Computed values

Q: What does PBEsol+D3(BJ) give for CdZn2Te3 (C2221) (remark: doubtful: it includes the strain energy of another functional's geometry)?
A: The formation energy is -0.3 eV per atom.

Task: estimate the rSCAN result for Zr2C (#162).
Answer: density of states within about 0.2 eV of the Fermi level 0.962 states/eV per atom

Q: What does r²SCAN give for In2BP3 (#119)?
A: The volume is 20 Å³ per atom.

Task: estimate the r²SCAN result for Sc3AlN4 (#139) (-1% isotropic strain within the (001) plane).
Answer: volume 11 Å³ per atom